At the LDA level, LaY3N4 in Pm-3m (remark: doubtful: it includes the strain energy of another functional's geometry) shows an energy of mixing from LaN and YN in the Fm-3m structure of 76.22 meV/atom. According to AM05, La3YN4 in Pm-3m (remark: doubtful: it includes the strain energy of another functional's geometry) has an energy of mixing from LaN and YN in the Fm-3m structure of 59.93 meV/atom. According to optB88-vdW, LaYN2 in P4/mmm (remark: doubtful: it includes the strain energy of another functional's geometry) has an energy of mixing from LaN and YN in the Fm-3m structure of 99.42 meV/atom.